product complex of the gas-phase protolysis Ru(CH3)Cp(CO)2 + HCl → Ru(CH3)Cl(CO)2 + CpH, spin singlet by r2SCAN-D4//ωB97X-D3(BJ) (remark: not checked against measurements) → relative enthalpy at 298 K (vs. separated reactants) 25.8 kJ mol⁻¹
precursor complex in the gas-phase ligand metathesis of Ta(CH$_3$)Cl$_4$ with Al(CH$_3$)$_3$ giving Ta(CH$_3$)$_2$Cl$_3$ and Al(CH$_3$)$_2$Cl, spin singlet by ωB97M-V//ωB97X-D3(BJ) (remark: not checked against measurements) → relative enthalpy at 298 K (vs. separated reactants) -28.2 kJ mol⁻¹
the product complex of the gas-phase abstraction SiH3N(CH3)2 + O → SiH3N(CH2)(CH3) + OH, triplet by PW6B95-D3(BJ)//ωB97X-D3(BJ) (remark: not checked against measurements) → relative enthalpy at 298 K (vs. separated reactants) -68.2 kJ mol⁻¹
reactant complex of the gas-phase protolysis Pt(CH3)CpF2 + HF → PtCpF3 + CH4, spin singlet by r2SCAN-D4//ωB97X-D3(BJ) (remark: not checked against measurements) → relative enthalpy at 298 K (vs. separated reactants) -67.2 kJ mol⁻¹
reactant complex of the gas-phase addition Nb((CH3)3CN)(N(CH3)2)3 + BCl3 → Nb(BCl2NC(CH3)3)(N(CH3)2)3Cl, spin singlet by PW6B95-D3(BJ)//ωB97X-D3(BJ) (remark: not checked against measurements) → relative enthalpy at 298 K (vs. separated reactants) -184.7 kJ mol⁻¹
product complex of the gas-phase ligand exchange Al(CH3CH(CH3)O)(CH3)2 + SiCl(CH3)3 → Al(CH3)2Cl + Si(CH3)3(OCH(CH3)2), spin singlet by ωB97M-V//ωB97X-D3(BJ) (remark: not checked against measurements) → relative enthalpy at 298 K (vs. separated reactants) -118.3 kJ mol⁻¹
reactant complex of the gas-phase reaction MoO2(acac)2 + SiH3NHSiH3 → MoO2(N(SiH3)2)(acac) + Hacac, singlet; second reactant: a molecular model of an imide bridge; surface modeled: silicon nitride; Hacac: acetylacetone (enol), acac: acetylacetonate by PW6B95-D3(BJ)//ωB97X-D3(BJ) (remark: not checked against measurements) → relative enthalpy at 298 K (vs. separated reactants) -35.8 kJ mol⁻¹
the reactant complex of the gas-phase abstraction TaH3Cp2 + CH3 → TaH2Cp2 + CH4, doublet by PBE0-D3(BJ)//ωB97X-D3(BJ) (remark: not checked against measurements; strong spin-orbit coupling is left out) → relative enthalpy at 298 K (vs. separated reactants) -6.6 kJ mol⁻¹
reactant complex of the gas-phase protolysis YCp3 + CH3OH → Y(CH3O)Cp2 + CpH, spin singlet by PW6B95-D3(BJ)//ωB97X-D3(BJ) (remark: not checked against measurements) → relative enthalpy at 298 K (vs. separated reactants) -61.9 kJ mol⁻¹
reactant complex of the gas-phase oxidative addition Rh(EtCp) + CH3OH → RhH(CH3O)(EtCp), spin triplet by r2SCAN-D4//ωB97X-D3(BJ) (remark: not checked against measurements) → relative enthalpy at 298 K (vs. separated reactants) -80.1 kJ mol⁻¹
product complex of the gas-phase ligand exchange Hf(N(CH3)2)4 + AlH(CH3)2 → HfH(N(CH3)2)3 + Al(N(CH3)2)(CH3)2, spin singlet by r2SCAN-D4//ωB97X-D3(BJ) (remark: not checked against measurements) → relative enthalpy at 298 K (vs. separated reactants) -159.2 kJ mol⁻¹
the product complex of the gas-phase protolysis Ru(MeCp)2 + CH3OH → Ru(CH3O)(MeCp) + MeCpH, singlet; MeCpH: 1-methylcyclopentadiene by ωB97M-V//ωB97X-D3(BJ) (remark: not checked against measurements) → relative enthalpy at 298 K (vs. separated reactants) 140.5 kJ mol⁻¹
product complex of the gas-phase ligand exchange Zr(N(CH3)2)4 + Si2H6 → ZrH(N(CH3)2)3 + CH3N(CH3)SiH2SiH3, spin singlet by r2SCAN-D4//ωB97X-D3(BJ) (remark: not checked against measurements) → relative enthalpy at 298 K (vs. separated reactants) 3.7 kJ mol⁻¹
intermediate of the gas-phase ligand exchange MoO2I2 + Al(N(CH3)2)3 → MoO2(N(CH3)2)I + Al(N(CH3)2)2I, 2S+1 = 1, both reactant-side and product-side bonds present by PBE0-D3(BJ)//ωB97X-D3(BJ) (remark: not checked against measurements) → relative enthalpy at 298 K (vs. separated reactants) -117.2 kJ mol⁻¹
reaction intermediate (WF$_6$ + GeH$_2$ → W(GeH$_2$F)F$_5$, insertion, gas phase), 2S+1 = 1, both reactant-side and product-side bonds present by r2SCAN-D4//ωB97X-D3(BJ) (remark: not checked against measurements) → relative enthalpy at 298 K (vs. separated reactants) -67.0 kJ mol⁻¹
the reactant complex of the gas-phase protolysis GaF2I + HI → GaFI2 + HF, singlet by r2SCAN-D4//ωB97X-D3(BJ) (remark: not checked against measurements) → relative enthalpy at 298 K (vs. separated reactants) -36.7 kJ mol⁻¹